Cr₄ZrMo₃N₈ (space group Cm) / PET-OMat-S (machine-learned potential) / V/N: 9 A^3/atom